Simulation summary

We ran PBEsol+D3 on ZnAl2SeS3 (Cm) (remark: doubtful: it includes the strain energy of another functional's geometry) and found that its energy of mixing ΔE_mix (reference states: ZnAl2Se4 and ZnAl2S4, both in space group P-42m) is 4.588 meV per atom.